At the ωB97M-V//ωB97X-D3(BJ) level, gaseous WMe5⁻ (anion of: pentamethyltungsten) shows a multiplicity of the electronic ground state of 3.

According to ωB97M-V//ωB97X-D3(BJ), gaseous CrO(OH)⁻ (anion of: hydroxooxochromium) has a multiplicity of the electronic ground state of 5.

At the ωB97M-V//PBE0-D3(BJ) level, gaseous W(OtBu)5 shows a ground-state spin multiplicity (2S+1) of 2.

According to ωB97M-V//PBE0-D3(BJ), gaseous Cr(CO)5(N2) has a ground-state spin multiplicity (2S+1) of 1.